DFT results

Crystal; Symmetry; Case; Method; Result
TaMn2S6; C2/m; -; PBEsol+SOC; "density of states N(E) averaged over approximately EF ± 0.2 eV 0.412 states/eV per atom; largest atomic spin magnetic moment 2.607 μB; largest absolute orbital contribution to an atom's magnetic moment 0.006 μB"
Mg2LaZn2Sn2; R-3m; (11-20) surface, 7.0 Å film; HSE06 hybrid DFT; density of states N(E) averaged over approximately EF ± 0.2 eV 0.302 states/eV per atom
(100) ScB4 surface; P4/mbm; 10.4 Å thick layer; DFT (PBEsol); density of states N(E) averaged over approximately EF ± 0.2 eV 0.214 states/eV per atom
(001) ScIrGa surface; Pnma; 11.2 Å thick layer; r2SCAN meta-GGA; density of states N(E) averaged over approximately EF ± 0.2 eV 0.550 states/eV per atom
PdNi2Al3; P4/mmm; (101) surface, 8.3 Å film; HISS; density of states N(E) averaged over approximately EF ± 0.2 eV 0.419 states/eV per atom
(0001) Ta5W2 surface; R-3m; 6.5 Å thick layer; DFT (PBEsol); density of states N(E) averaged over approximately EF ± 0.2 eV 1.433 states/eV per atom
Ba2AgSi; R3m; -; r2SCAN meta-GGA; "density of states N(E) averaged over approximately EF ± 0.2 eV 0.550 states/eV per atom; Fermi velocity averaged over the Fermi surface 3.147 10⁵ m/s"
TiPdNiGa; F-43m; (110) surface, 4.2 Å film; MVS; density of states N(E) averaged over approximately EF ± 0.2 eV 0.992 states/eV per atom